Relaxed structures from a DFT study of interstitial N in Ge4Se3S (P-1)

They can include metastable forms and reference structures, such as a clean host or a free molecule. Learned potentials proposed many of the starting structures, and made any amorphous part.

A periodic cell (Ge32NS8Se24, charge -3), relaxed in r2SCAN+rVV10:
65
Lattice="-11.7588 0.0165 -0.0215 3.5389 -2.9523 -10.8487 -3.7098 -11.5476 0.0072" pbc="T T T"
Ge -11.848 -13.321 -9.653
Ge -6.982 -7.719 -9.601
Ge 1.286 -4.604 -9.56
Ge -5.842 -13.482 -9.461
Ge -9.428 -10.584 -9.483
Ge -1.037 -7.586 -9.462
Ge -4.577 -4.794 -9.54
Se -7.091 -5.187 -9.388
Se -8.401 -13.813 -9.322
Se -5.88 -10.934 -9.277
Se -3.535 -8.05 -9.294
Se -9.47 -8.039 -9.29
Se -1.237 -5.011 -9.319
Se -2.53 -13.698 -9.198
Ge -3.296 -10.648 -9.235
Se -0.109 -10.886 -9.121
S -4.138 -5.184 -7.171
S -9.971 -5.068 -7.218
Se -7.574 -2.26 -7.203
S -8.807 -10.986 -7.128
Se -6.511 -8.039 -7.106
Se -0.683 -7.807 -7.027
Se -1.94 -2.176 -7.01
S -3.091 -10.799 -6.851
Ge -7.568 -4.736 -6.886
Ge -6.44 -10.6 -6.82
Ge -3.999 -7.583 -6.836
Ge -9.998 -7.453 -6.795
Ge -1.761 -4.657 -6.813
Ge -5.023 -1.877 -6.844
Ge -2.807 -13.089 -5.916
Ge -12.588 -10.713 -5.815
N -13.185 -12.257 -4.919
Ge -11.199 -4.151 -4.429
Ge -2.112 -6.844 -4.257
Ge -6.943 -12.655 -4.186
Ge -10.11 -9.746 -4.156
Ge -4.501 -9.668 -4.21
S -8.83 -4.214 -4.222
Ge -5.439 -3.963 -4.206
Ge -7.95 -6.948 -4.131
Se -11.354 -6.611 -3.902
S -3.069 -3.53 -3.871
Se -10.007 -12.237 -3.848
Se -4.441 -12.199 -3.838
S -2.095 -9.219 -3.832
Se -5.422 -6.482 -3.837
S -7.746 -9.439 -3.749
Ge -8.648 -1.563 -3.505
Se -11.753 -3.529 -1.861
Ge -8.542 -3.871 -1.85
Se -10.813 -9.341 -1.675
Se -4.855 -9.336 -1.672
Se -2.474 -6.384 -1.707
Se -5.979 -3.602 -1.732
Se -8.327 -6.52 -1.647
Se -3.503 -0.734 -1.637
Se -13.316 -11.861 -1.466
Ge -2.518 -3.852 -1.516
Ge -7.363 -9.741 -1.353
Ge -13.385 -9.391 -1.419
Ge -10.814 -6.838 -1.368
Ge -4.946 -6.801 -1.287
Ge -5.984 -1.085 -1.313
Ge -0.219 -1.038 -1.303

A periodic cell (Ge32NS8Se24, charge -1), relaxed in r2SCAN+rVV10 with forces of up to 0.30 eV/Å left:
65
Lattice="-11.7588 0.0165 -0.0215 3.5389 -2.9523 -10.8487 -3.7098 -11.5476 0.0072" pbc="T T T"
Ge -5.778 -13.537 -9.594
Ge -11.747 -13.394 -9.583
Ge -9.175 -10.675 -9.57
Ge -6.932 -7.66 -9.567
Ge -1.033 -7.69 -9.506
Se -5.902 -10.988 -9.406
Ge -3.362 -10.623 -9.386
Ge -4.493 -4.917 -9.418
Ge 1.406 -4.747 -9.381
Se -8.289 -13.918 -9.345
Se -2.49 -13.744 -9.254
Se -9.4 -8.128 -9.267
Se 0.022 -10.906 -9.224
Se -3.545 -8.064 -9.238
Se -1.128 -5.155 -9.216
Se -7.025 -5.146 -9.221
N -8.629 -11.098 -7.67
S -3.163 -10.896 -7.053
Se -6.535 -8.116 -7.089
S -4.062 -5.194 -7.052
S -9.956 -4.96 -7.079
Se -1.725 -2.273 -7.061
Se -7.512 -2.135 -7.109
Ge -8.694 -13.105 -6.989
Ge -6.625 -10.699 -7.015
Se -0.605 -8.014 -7.016
Ge -9.784 -7.713 -6.777
Ge -4.005 -7.648 -6.753
Ge -2.943 -13.265 -6.744
Ge -12.19 -10.56 -6.747
Ge -1.666 -4.806 -6.737
Ge -7.605 -4.689 -6.738
S -9.608 -10.292 -6.495
Ge -4.334 -9.76 -4.175
Ge -1.992 -6.988 -4.202
Ge -11.295 -3.989 -4.219
Ge -5.461 -3.961 -4.166
Ge -8.973 -1.153 -4.17
Ge -3.145 -1.141 -4.166
Ge -7.915 -6.95 -4.127
Ge -10.203 -9.752 -3.973
Se -4.312 -12.296 -3.858
Se -11.243 -6.534 -3.879
Se -5.393 -6.505 -3.863
Se -10.165 -12.294 -3.755
S -1.949 -9.394 -3.821
S -8.915 -3.582 -3.846
S -3.072 -3.57 -3.838
S -7.83 -9.35 -3.699
Se -4.829 -9.375 -1.66
Se -2.458 -6.46 -1.708
Se -11.839 -3.596 -1.707
Se -5.96 -3.624 -1.66
Se -9.446 -0.691 -1.674
Se -8.349 -6.438 -1.65
Se -3.538 -0.697 -1.638
Se -10.768 -9.361 -1.536
Ge -8.49 -3.912 -1.459
Ge -2.601 -3.93 -1.47
Ge -13.299 -9.702 -1.442
Ge -4.944 -6.851 -1.358
Ge -0.181 -1.088 -1.356
Ge -7.34 -9.716 -1.345
Ge -10.855 -6.816 -1.349
Ge -6.03 -1.108 -1.285

A periodic cell (Ge32NS8Se24, charge -1), relaxed in r2SCAN+rVV10 with forces of up to 0.47 eV/Å left:
65
Lattice="-11.7588 0.0165 -0.0215 3.5389 -2.9523 -10.8487 -3.7098 -11.5476 0.0072" pbc="T T T"
Ge -4.565 -4.803 -9.718
Ge -1.177 -7.641 -9.622
Ge -5.808 -13.466 -9.488
Ge -11.685 -13.406 -9.487
Ge -7.029 -7.614 -9.525
Ge -3.471 -10.598 -9.385
Ge 1.293 -4.782 -9.405
Ge -9.308 -10.449 -9.312
Se -1.265 -5.125 -9.258
Se -8.312 -13.868 -9.218
Se -2.446 -13.759 -9.249
Se -0.07 -10.89 -9.197
Se -3.645 -8.06 -9.174
Se -9.531 -7.889 -9.221
Se -7.046 -5.087 -9.211
Se -5.979 -10.955 -9.14
S -4.039 -5.174 -7.316
Se -0.71 -8.009 -7.051
S -2.982 -10.906 -7.029
S -8.964 -10.723 -7
Se -6.577 -7.958 -7.012
S -10.346 -4.994 -7.046
Se -1.59 -2.288 -6.995
Se -7.569 -2.184 -6.987
Ge -2.822 -13.319 -6.746
Ge -12.343 -10.504 -6.74
Ge -6.654 -10.504 -6.651
Ge -4.086 -7.594 -6.691
Ge -10.018 -7.387 -6.729
Ge -1.17 -4.806 -6.718
Ge -7.179 -4.716 -6.701
Ge -5.014 -2.174 -6.719
N -5.196 -4.27 -6.457
Ge -10.251 -9.776 -4.174
Ge -4.376 -9.719 -4.15
Ge -7.955 -6.936 -4.169
Ge -5.447 -3.988 -4.237
Ge -8.967 -1.186 -4.163
Ge -3.134 -1.157 -4.184
Ge -2.058 -6.909 -4.122
Ge -11.316 -3.936 -4.08
Se -5.401 -6.512 -3.908
S -3.072 -3.595 -3.877
Se -10.175 -12.305 -3.808
Se -4.315 -12.257 -3.841
S -7.871 -9.364 -3.808
S -1.998 -9.327 -3.787
Se -11.299 -6.47 -3.794
S -8.95 -3.578 -3.749
Se -10.778 -9.356 -1.65
Se -4.922 -9.327 -1.659
Se -3.558 -0.688 -1.651
Se -9.47 -0.637 -1.673
Se -8.341 -6.476 -1.624
Se -2.517 -6.423 -1.625
Se -11.92 -3.525 -1.631
Ge -2.707 -3.885 -1.486
Se -5.979 -3.609 -1.461
Ge -13.301 -9.652 -1.436
Ge -7.432 -9.701 -1.432
Ge -5.016 -6.798 -1.384
Ge -8.47 -3.937 -1.352
Ge -10.831 -6.848 -1.285
Ge -6.055 -1.086 -1.301
Ge -0.221 -1.008 -1.35

A periodic cell (Ge32NS8Se24, charge -1), relaxed in r2SCAN+rVV10 with forces of up to 0.24 eV/Å left:
65
Lattice="-11.7588 0.0165 -0.0215 3.5389 -2.9523 -10.8487 -3.7098 -11.5476 0.0072" pbc="T T T"
Ge -9.251 -10.236 -10.354
Ge -7.185 -7.845 -10.259
Ge -11.804 -13.3 -9.458
Ge -1.122 -7.697 -9.454
Ge -5.912 -13.37 -9.415
Ge 1.333 -4.787 -9.388
Ge -4.702 -4.656 -9.424
Ge -3.414 -10.631 -9.303
Se -9.577 -7.906 -9.304
Se -0.302 -10.829 -9.2
Se -3.624 -8.077 -9.16
Se -1.2 -5.146 -9.198
Se -7.155 -4.956 -9.216
Se -2.543 -13.817 -9.136
Se -8.402 -13.663 -9.128
Se -5.973 -10.899 -9.006
S -4.128 -5.129 -7.067
Se -6.547 -7.983 -6.988
Se -0.642 -7.97 -6.955
S -9.978 -5.131 -7.044
S -8.864 -10.883 -6.888
S -3.029 -10.941 -6.919
Se -1.776 -2.255 -6.934
Se -7.692 -2.087 -6.943
Ge -0.605 -10.549 -6.78
Ge -9.875 -7.561 -6.833
Ge -7.584 -4.662 -6.805
Ge -4.062 -7.532 -6.7
Ge -1.748 -4.792 -6.737
Ge 0.745 -1.808 -6.658
Ge -8.855 -13.276 -6.618
Ge -6.477 -10.511 -6.53
Ge -9.943 -10.018 -4.787
Ge -7.622 -7.133 -4.706
Ge -2.136 -6.943 -4.167
Ge -9.002 -1.117 -4.159
Ge -4.439 -9.687 -4.086
Ge -5.461 -3.933 -4.132
Ge 0.412 -3.874 -4.081
Ge -3.151 -1.104 -4.08
S -7.699 -9.461 -3.898
Se -11.314 -6.431 -3.932
Se -10.183 -12.404 -3.83
S -2.036 -9.296 -3.777
Se -5.282 -6.484 -3.843
S -8.995 -3.519 -3.778
Se -4.354 -12.217 -3.744
S -3.092 -3.523 -3.73
Se -10.729 -9.46 -1.787
Ge -10.497 -7.114 -1.777
Se -8.231 -6.475 -1.744
Se -4.934 -9.312 -1.571
Se -2.596 -6.387 -1.608
Se -6.025 -3.602 -1.601
Se -11.921 -3.43 -1.614
Se -3.6 -0.652 -1.57
Se -9.437 -0.604 -1.623
Ge -7.473 -9.64 -1.468
Ge -13.244 -9.624 -1.438
Ge -8.526 -3.968 -1.402
Ge -5.078 -6.804 -1.282
Ge -2.699 -3.83 -1.35
Ge -6.088 -1.054 -1.278
Ge -0.184 -0.924 -1.224
N -11.392 -6.365 -0.415

A periodic cell (Ge32NS8Se24, charge -1), relaxed in r2SCAN+rVV10 with forces of up to 0.15 eV/Å left:
65
Lattice="-11.7588 0.0165 -0.0215 3.5389 -2.9523 -10.8487 -3.7098 -11.5476 0.0072" pbc="T T T"
N 1.874 -5.229 -10.423
Ge -11.824 -13.406 -9.605
Ge -5.842 -13.448 -9.602
Ge -6.881 -7.713 -9.606
Ge -1.09 -7.549 -9.579
Ge -9.329 -10.652 -9.541
Ge -3.42 -10.516 -9.426
Ge -4.426 -4.788 -9.432
Se -8.35 -13.814 -9.327
Se -5.933 -10.899 -9.306
Se -9.405 -8.127 -9.267
Se -3.564 -7.965 -9.259
Se -6.937 -5.165 -9.288
Se -2.567 -13.656 -9.171
Se -0.101 -10.903 -9.239
Se -1.312 -5.055 -9.146
Ge 0.964 -4.458 -9.077
S -8.842 -10.952 -7.163
Se -6.536 -7.996 -7.096
Se -0.653 -7.944 -7.065
S -9.96 -5.101 -7.069
Se -7.629 -2.211 -7.117
S -3.018 -10.75 -7.013
S -4.239 -5.096 -7.011
Se -1.869 -2.072 -7.042
Ge -8.799 -13.356 -6.807
Ge -6.469 -10.565 -6.801
Ge -9.94 -7.547 -6.757
Ge -7.51 -4.695 -6.787
Ge -0.616 -10.476 -6.707
Ge -4.047 -7.516 -6.691
Ge -3.175 -13.059 -6.185
Ge -2.058 -4.461 -6.08
Ge -6.822 -12.661 -4.363
Ge -4.314 -9.78 -4.24
Ge -10.219 -9.662 -4.207
Ge -5.464 -3.941 -4.239
Ge -12.731 -12.626 -4.089
Ge -2.037 -6.989 -4.063
Ge -7.891 -6.852 -4.149
Ge 0.391 -3.914 -4.06
Se -10.176 -12.208 -4.015
S -3.102 -3.531 -3.992
Se -4.303 -12.288 -3.925
S -1.91 -9.444 -3.896
S -7.836 -9.265 -3.892
Se -11.27 -6.455 -3.92
Se -5.375 -6.476 -3.881
S -8.976 -3.532 -3.885
Se -3.556 -0.674 -1.883
Se -5.934 -3.502 -1.76
Se -4.873 -9.436 -1.744
Se -10.736 -9.301 -1.734
Se -8.322 -6.391 -1.679
Se -9.277 -0.718 -1.681
Se -2.362 -6.635 -1.646
Se -11.742 -3.64 -1.61
Ge -13.262 -9.767 -1.52
Ge -7.377 -9.728 -1.54
Ge -8.463 -3.828 -1.512
Ge -6.096 -0.971 -1.508
Ge -4.805 -6.909 -1.387
Ge -10.827 -6.788 -1.417
Ge -2.357 -3.749 -0.568
Ge -0.345 -1.324 -0.581

A periodic cell (Ge32NS8Se24, charge -1), relaxed in r2SCAN+rVV10 with forces of up to 0.14 eV/Å left:
65
Lattice="-11.7588 0.0165 -0.0215 3.5389 -2.9523 -10.8487 -3.7098 -11.5476 0.0072" pbc="T T T"
Ge -11.823 -13.346 -9.662
Ge -1.123 -7.606 -9.657
Ge -5.855 -13.456 -9.581
Ge 1.23 -4.694 -9.648
Ge -3.44 -10.548 -9.49
Ge -6.955 -7.769 -9.533
Ge -9.3 -10.598 -9.438
Ge -4.446 -4.811 -9.386
Se -8.351 -13.848 -9.204
Se -2.541 -13.744 -9.218
Se -5.945 -10.929 -9.239
Se -0.075 -10.883 -9.182
Se -9.433 -8.076 -9.194
Se -3.589 -8.018 -9.215
Se -7.013 -5.184 -9.213
Se -1.231 -5.097 -9.196
S -10.051 -5.109 -7.164
S -8.821 -10.983 -7.054
S -2.991 -10.889 -7.075
Se -0.653 -7.959 -7.08
Ge -7.874 -4.517 -7.062
Se -7.649 -2.137 -7.082
Se -6.469 -8.105 -7.026
S -4.018 -5.183 -7.003
Se -1.747 -2.204 -7.035
Ge -2.956 -13.284 -6.651
Ge -6.416 -10.624 -6.7
Ge -0.621 -10.473 -6.671
Ge -9.923 -7.566 -6.685
Ge -3.945 -7.63 -6.676
Ge -5.037 -1.825 -6.683
Ge -1.652 -4.731 -6.631
N -7.095 -5.196 -5.598
Ge -7.726 -6.77 -4.677
Ge -5.648 -4.292 -4.725
Ge -10.052 -9.831 -4.164
Ge -4.352 -9.72 -4.095
Ge -2.038 -6.856 -4.074
Ge -3.068 -1.354 -4.099
Ge 0.324 -3.851 -4
Ge -9.054 -1.089 -4.043
S -7.725 -9.69 -3.852
Se -5.272 -6.674 -3.854
Se -11.289 -6.403 -3.854
Se -10.223 -12.348 -3.827
Se -4.275 -12.268 -3.835
S -1.962 -9.299 -3.797
S -2.771 -3.67 -3.824
S -9.062 -3.423 -3.687
Se -8.315 -6.407 -1.801
Se -5.984 -3.678 -1.75
Se -10.703 -9.341 -1.693
Se -4.865 -9.412 -1.603
Se -2.45 -6.477 -1.577
Se -3.512 -0.859 -1.572
Se -9.43 -0.583 -1.564
Ge -7.419 -9.823 -1.549
Ge -13.226 -9.593 -1.466
Ge -2.616 -3.912 -1.503
Se -11.826 -3.542 -1.517
Ge -10.73 -6.81 -1.391
Ge -4.972 -6.845 -1.353
Ge -8.445 -3.949 -1.356
Ge -6.032 -1.23 -1.347
Ge -0.175 -1.021 -1.344

A periodic cell (Ge72NS18Se54, charge -3), relaxed in r2SCAN+rVV10:
145
Lattice="7.2487 8.5952 -10.8559 7.1351 8.7137 10.8612 10.3895 -8.62 10.8881" pbc="T T T"
Se 7.882 9.28 -7.161
S 5.532 6.347 -7.132
Ge 7.936 6.768 -6.823
Ge 10.057 7.612 -4.174
Ge 13.46 4.614 -4.06
Ge 7.486 4.659 -4.097
S 6.649 7.346 -4.15
Se 10.061 5.077 -3.874
Se 4.175 4.865 -3.825
S 12.443 7.972 -3.811
Se 9.189 10.936 -3.836
Ge 6.95 7.752 -1.813
Se 9.515 7.951 -1.695
Se 4.722 2.106 -1.63
Se 10.542 2.225 -1.61
Se 7.175 4.997 -1.609
Se 12.989 5.079 -1.589
Se 12.001 10.834 -1.597
Ge 7.996 1.912 -1.456
Ge 2.188 1.838 -1.405
Ge 10.459 4.751 -1.362
Ge 12.849 7.614 -1.429
Ge 11.808 13.393 -1.39
Ge 13.982 1.815 -1.293
Ge 4.696 4.639 -1.298
Ge 9.517 10.476 -1.329
Ge 17.734 1.12 1.242
Ge 15.688 12.564 1.344
Ge 6.09 1.041 1.366
Ge 10.871 6.801 1.38
Ge 11.963 1.017 1.485
Ge 8.537 3.894 1.454
Ge 16.796 6.804 1.475
Ge 13.332 9.637 1.451
Se 15.56 15.108 1.544
Se 3.568 0.706 1.582
Se 9.386 0.684 1.598
Se 6.012 3.578 1.644
Se 8.355 6.45 1.624
Se 10.788 9.341 1.634
Se 16.643 9.395 1.597
Se 13.172 12.178 1.614
Se 15.305 0.701 1.747
Se 11.95 3.554 1.685
Ge 14.553 3.772 1.728
Se 14.287 6.366 1.67
Se 17.693 3.582 1.753
S 4.103 -2.179 3.783
S 9.956 -2.231 3.843
S 8.979 3.522 3.814
S 3.054 3.562 3.782
Se 5.384 6.476 3.848
S 7.857 9.335 3.779
S 13.78 9.277 3.807
Se 16.053 12.252 3.835
Se 6.464 0.717 3.859
Se 12.165 0.724 3.948
Se 11.304 6.463 3.868
Se 17.109 6.645 3.929
Se 10.203 12.266 3.854
Ge 3.103 1.12 4.06
Ge 9.081 1.079 4.098
S 14.734 3.596 4.109
Ge 5.416 3.912 4.121
Ge 11.365 3.893 4.133
Ge 7.908 6.903 4.102
Ge 13.854 6.859 4.119
Ge 16.193 9.629 4.097
Ge 10.244 9.717 4.114
Ge 12.75 12.675 4.099
Ge 18.538 12.706 4.144
Ge 6.485 -1.807 4.152
Ge 12.34 -1.742 4.188
Ge 19.563 6.951 4.167
Ge 15.064 1.294 5.01
Ge 16.977 3.682 5.144
N 16.369 2.162 6.089
Ge 14.661 -1.267 6.601
Ge 5.116 1.807 6.736
Ge 10.898 1.766 6.736
Ge 7.575 4.76 6.737
Ge 13.374 4.799 6.722
Ge 9.902 7.552 6.736
Ge 15.742 7.701 6.744
Ge 12.424 10.481 6.732
Ge 12.05 -4.023 6.771
Ge 8.655 -1.041 6.776
Ge 19.39 4.83 6.775
Ge 18.261 10.582 6.786
Se 7.636 2.215 7.015
Se 12.418 7.925 7.047
S 14.78 10.812 7.049
Se 8.728 -3.569 7.118
S 11.036 -0.649 7.1
Se 13.371 2.229 7.079
S 9.96 5.138 7.09
S 21.781 5.177 7.124
S 15.761 5.263 7.102
Se 18.285 8.038 7.066
S 20.642 10.918 7.165
Ge 17.258 1.385 7.511
Se 14.134 -0.671 9.148
Se 10.503 2.238 9.249
Se 7.068 5.12 9.228
Se 12.927 5.082 9.25
Se 9.459 8.016 9.228
Se 9.246 -6.452 9.256
Se 11.681 -3.544 9.272
Se 8.122 -0.652 9.254
Se 18.749 5.165 9.269
Se 21.238 8.003 9.273
Se 15.325 8.06 9.25
Ge 11.604 -0.998 9.449
Ge 8.006 1.881 9.531
Se 16.222 2.586 9.528
Ge 10.396 4.769 9.469
Ge 16.176 5.072 9.504
Ge 6.956 7.663 9.544
Ge 13.829 1.85 9.577
Ge 12.834 7.636 9.556
Ge 18.723 7.68 9.573
Ge 9.194 -3.93 9.669
Ge 15.326 -1.79 12.239
Ge 12.886 -4.695 12.293
Ge 11.919 1.113 12.31
Ge 17.781 1.103 12.301
Ge 14.285 4.007 12.281
Ge 20.154 4.041 12.26
Ge 10.828 6.878 12.258
Ge 16.686 6.858 12.324
Ge 22.566 6.962 12.263
Se 12.823 -2.127 12.527
Se 15.261 0.751 12.542
Se 11.777 3.661 12.508
Se 14.162 6.533 12.525
Se 17.654 3.639 12.579
Se 20.038 6.561 12.55
S 12.357 0.797 14.691
Se 14.686 3.655 14.778
Ge 14.728 1.103 15.028
Ge 17.205 4.086 15.06
Ge 14.431 -1.012 17.625
Ge 16.865 1.932 17.622
Se 16.943 -0.611 17.903
S 19.241 2.283 17.953

A periodic cell (Ge72NS18Se54, charge -1), relaxed in r2SCAN+rVV10:
145
Lattice="7.2487 8.5952 -10.8559 7.1351 8.7137 10.8612 10.3895 -8.62 10.8881" pbc="T T T"
S 5.537 6.429 -7.072
Ge 10.24 9.73 -6.725
Ge 7.826 6.831 -6.583
Ge 7.569 4.638 -4.14
Ge 10.042 7.601 -4.139
Se 4.238 5.018 -3.853
Se 9.079 10.816 -3.866
Se 10.097 5.052 -3.83
S 6.621 7.919 -3.819
S 12.441 7.979 -3.785
Se 4.686 2.174 -1.633
Se 10.565 2.179 -1.619
Se 7.134 5.074 -1.625
Se 13.013 5.083 -1.614
Se 9.519 7.96 -1.63
Se 11.939 10.864 -1.639
Ge 2.172 1.894 -1.455
Ge 11.752 13.382 -1.466
Ge 8.039 1.839 -1.413
Ge 13.878 1.89 -1.378
Ge 6.99 7.626 -1.432
Ge 12.886 7.631 -1.414
Ge 4.623 4.724 -1.333
Ge 10.494 4.717 -1.33
Ge 9.41 10.489 -1.341
Ge 17.61 0.832 0.697
Ge 6.023 1.03 1.367
Ge 11.963 1.031 1.395
Ge 8.497 3.897 1.439
Ge 16.806 6.762 1.407
Ge 10.889 6.864 1.36
Ge 13.327 9.752 1.439
Ge 15.689 12.601 1.441
Ge 14.429 3.898 1.467
Se 9.451 0.648 1.64
Se 3.528 0.67 1.647
Se 15.205 0.778 1.565
Se 5.965 3.58 1.632
Se 11.877 3.586 1.642
Se 17.644 3.748 1.616
Se 8.372 6.456 1.598
Se 10.789 9.399 1.63
Se 16.655 9.359 1.648
Se 14.276 6.445 1.655
Se 13.166 12.274 1.654
Se 15.638 15.087 1.793
Se 18.172 0.711 3.837
S 8.951 3.542 3.806
S 14.837 3.529 3.826
S 2.994 3.585 3.776
Se 5.41 6.488 3.849
S 7.866 9.334 3.785
S 13.748 9.331 3.808
S 4.173 -2.213 3.868
S 9.958 -2.232 3.873
Se 6.485 0.708 3.865
Se 12.371 0.717 3.891
Se 11.296 6.496 3.863
Se 17.159 6.533 3.923
Se 16.069 12.235 3.929
Ge 6.56 -1.851 4.133
Ge 12.399 -1.856 4.072
Ge 9.01 1.097 4.116
Ge 14.94 1.073 4.064
Ge 5.38 3.92 4.095
Ge 11.355 3.921 4.114
Ge 17.239 3.925 4.058
Ge 7.948 6.904 4.066
Ge 13.836 6.917 4.122
Ge 16.143 9.684 4.129
Ge 10.25 9.788 4.097
Ge 18.593 12.674 4.16
Ge 12.72 12.819 4.15
Ge 14.64 -1.069 6.635
Ge 16.993 1.691 6.552
Ge 7.697 4.66 6.566
Ge 10.036 7.495 6.575
Ge 6.198 -3.957 6.748
Ge 12.099 -3.941 6.722
Ge 8.702 -0.994 6.72
Ge 5.137 1.787 6.699
Ge 11.04 1.783 6.726
Ge 13.492 4.738 6.727
Ge 19.309 4.734 6.719
Ge 21.574 7.534 6.747
Ge 15.777 7.552 6.731
Ge 12.378 10.542 6.713
Ge 18.231 10.543 6.752
Se 8.73 -3.548 7.039
Se 7.686 2.162 7.005
Se 13.552 2.195 7.012
S 10.053 5.086 7.009
Se 12.491 7.971 7
Se 18.296 7.987 7.035
S 11.085 -0.636 7.068
S 15.864 5.136 7.073
S 21.707 5.147 7.053
S 14.745 10.912 7.079
S 20.62 10.922 7.103
Se 16.484 2.206 9.147
Se 7.101 5.007 9.124
Ge 7.287 7.386 9.102
Se 9.172 -6.341 9.237
Se 11.658 -3.532 9.235
Se 8.165 -0.655 9.227
Se 14.07 -0.688 9.175
Se 10.603 2.223 9.238
Se 12.964 5.091 9.232
Se 18.82 5.092 9.225
Se 9.59 8.002 9.151
Se 15.352 8.01 9.241
Se 21.113 8.031 9.246
Ge 11.559 -0.98 9.44
Ge 16.3 4.714 9.443
Ge 10.451 4.757 9.429
Ge 14.002 1.834 9.509
Ge 8.1 1.857 9.536
Ge 12.866 7.617 9.532
Ge 9.136 -3.816 9.554
Ge 18.623 7.617 9.553
N 24.054 8.062 10.535
Ge 22.696 7.119 11.511
Ge 15.37 -1.779 12.237
Ge 14.263 4.021 12.227
Ge 20.112 4.141 12.233
Ge 12.876 -4.666 12.298
Ge 11.909 1.111 12.302
Ge 17.811 1.091 12.303
Ge 16.795 6.802 12.339
Ge 10.86 6.833 12.365
Se 12.869 -2.104 12.511
Se 15.289 0.754 12.497
Se 17.616 3.615 12.516
Se 11.752 3.651 12.513
Se 14.188 6.532 12.518
Se 19.847 6.607 12.48
S 12.365 0.754 14.684
Se 14.67 3.649 14.74
Se 20.559 3.714 14.725
Ge 12.423 -1.666 14.995
Ge 14.745 1.109 14.979
Ge 17.196 4.072 15.003
Ge 16.875 2.035 17.615
Se 16.901 -0.584 17.816
S 19.246 2.33 17.92

A periodic cell (Ge32NS8Se24, charge -3), relaxed in r2SCAN+rVV10 with forces of up to 0.21 eV/Å left:
65
Lattice="-11.7588 0.0165 -0.0215 3.5389 -2.9523 -10.8487 -3.7098 -11.5476 0.0072" pbc="T T T"
Ge -6.954 -7.515 -9.69
Ge 1.338 -4.985 -9.722
Ge -11.661 -13.482 -9.567
Ge -1.109 -7.636 -9.579
Ge -5.752 -13.393 -9.453
Ge -9.404 -10.749 -9.44
Se -9.437 -8.241 -9.386
Ge -4.521 -4.822 -9.413
Se -2.332 -14.036 -9.309
Se -6.027 -10.861 -9.257
Ge -3.515 -10.443 -9.325
Se -3.62 -7.897 -9.303
Se -1.188 -5.105 -9.316
Se -8.24 -13.79 -9.246
Se -0.224 -10.959 -9.216
Se -6.989 -5.107 -9.103
S -10.038 -5.559 -7.486
S -8.855 -10.974 -7.078
Se -6.503 -7.973 -7.073
Se -0.647 -8.034 -7.087
S -4 -5.062 -7.065
Se -7.47 -2.075 -7.083
S -3.343 -10.354 -6.977
Se -1.535 -2.182 -6.985
Ge -9.841 -7.792 -6.95
Ge -2.578 -13.316 -6.823
Ge -6.472 -10.486 -6.764
Ge -1.626 -4.729 -6.786
Ge -4.99 -1.857 -6.782
Ge -0.959 -10.542 -6.719
Ge -3.976 -7.654 -6.75
Ge -8.52 -4.248 -6.016
N -10.185 -3.271 -5.841
Ge 0.406 -3.817 -4.43
Ge -1.934 -6.967 -4.21
Ge -7.919 -6.897 -4.157
Ge -2.999 -1.195 -4.218
Ge -4.337 -9.82 -4.139
Ge -10.245 -9.729 -4.137
Ge -5.431 -3.914 -4.112
Se -11.178 -6.546 -4.006
Ge -8.977 -1.179 -3.978
Se -5.395 -6.474 -3.862
Se -10.135 -12.277 -3.817
S -1.958 -9.388 -3.8
S -7.863 -9.329 -3.806
S -3.042 -3.581 -3.801
Se -4.206 -12.341 -3.749
S -8.95 -3.479 -3.368
Se -4.878 -9.373 -1.656
Se -2.442 -6.488 -1.695
Se -3.49 -0.696 -1.696
Se -10.774 -9.327 -1.648
Se -8.328 -6.463 -1.626
Se -5.882 -3.584 -1.592
Ge -10.86 -6.764 -1.505
Se -11.823 -3.632 -1.479
Se -9.365 -0.625 -1.5
Ge -7.391 -9.722 -1.432
Ge -13.289 -9.65 -1.415
Ge -4.938 -6.846 -1.365
Ge -2.543 -3.942 -1.366
Ge -5.981 -1.048 -1.327
Ge -8.375 -3.951 -1.125
Ge -0.082 -1.182 -1.121

A periodic cell (Ge32NS8Se24, charge -3), relaxed in r2SCAN+rVV10 with forces of up to 0.14 eV/Å left:
65
Lattice="-11.7588 0.0165 -0.0215 3.5389 -2.9523 -10.8487 -3.7098 -11.5476 0.0072" pbc="T T T"
Ge -7.115 -7.596 -9.567
Ge -5.812 -13.542 -9.517
Ge -11.833 -13.31 -9.542
Ge -4.518 -4.935 -9.474
Ge -3.369 -10.71 -9.395
Ge -1.112 -7.715 -9.442
Se -9.597 -7.603 -9.419
Ge 1.408 -4.739 -9.352
Se -8.326 -13.962 -9.318
Se -2.582 -13.632 -9.296
Se -5.955 -11.03 -9.337
Se -0.183 -10.871 -9.292
Se -3.637 -8.108 -9.343
Se -1.147 -5.149 -9.29
Se -7.021 -5.104 -9.184
Ge -9.364 -10.32 -8.673
S -3.135 -10.878 -7.066
N -10.125 -9.595 -7.092
Se -6.606 -8.197 -7.119
S -4.016 -5.321 -7.118
S -10.089 -4.716 -7.057
Se -7.519 -2.132 -7.054
Se -1.739 -2.317 -7.017
Ge -4.038 -7.754 -6.87
Se -0.881 -7.803 -6.935
Ge -2.908 -13.215 -6.802
Ge -6.109 -10.799 -6.821
Ge -9.956 -7.747 -6.829
Ge -1.631 -4.937 -6.799
Ge -4.86 -2.276 -6.821
S -8.333 -11.576 -6.712
Ge -11.848 -10.295 -6.717
Ge -7.768 -4.626 -6.705
Ge -9.007 -1.148 -4.271
Ge -4.378 -9.82 -4.238
Ge -7.984 -6.95 -4.223
Ge -5.463 -4.016 -4.163
Ge 0.394 -4.003 -4.219
Ge -10.331 -9.753 -4.092
Ge -2.106 -6.961 -4.13
Ge -3.116 -1.256 -4.113
Se -5.448 -6.549 -3.862
S -8.974 -3.569 -3.874
Se -10.2 -12.292 -3.833
Se -4.306 -12.346 -3.814
S -7.942 -9.359 -3.819
S -2.018 -9.372 -3.776
Se -11.338 -6.522 -3.84
S -3.081 -3.669 -3.769
Se -4.952 -9.402 -1.718
Se -8.432 -6.451 -1.68
Se -11.851 -3.602 -1.72
Se -6.016 -3.609 -1.665
Se -9.446 -0.705 -1.696
Se -10.838 -9.346 -1.592
Se -2.498 -6.542 -1.614
Se -3.587 -0.71 -1.628
Ge -8.545 -3.928 -1.476
Ge -13.361 -9.723 -1.42
Ge -7.457 -9.721 -1.449
Ge -2.603 -4.013 -1.368
Ge -5.016 -6.9 -1.333
Ge -10.926 -6.794 -1.313
Ge -6.085 -1.084 -1.338
Ge -0.161 -1.101 -1.298
